Simulation summary

[rev-vdW-DF2] N2 adsorbed on Ir(111) precovered with 2.9 CH2CHCH2 per nm², 1.03 nm² cell: shortest bond from adsorbate N to surface Ir = 1.90 Å, N-N bond length within the adsorbate = 1.13 Å